Computed values

LDA on r2SCAN+rVV10 geometries gives a slab model of the monoclinic HfO<sub>2</sub> (-111) surface (P21/c, free-standing, 6 cation layers) (with 2 H2O taken up on each face, doped with 2 Al for Hf and 1 O vacancy per 44 Å² cell, dopants in the outermost cation layer) (remark: not checked against measurements; includes a lasting rearrangement of the host) a solution energy (taking up corundum and giving off monoclinic HfO2) of 0.445 eV per Al.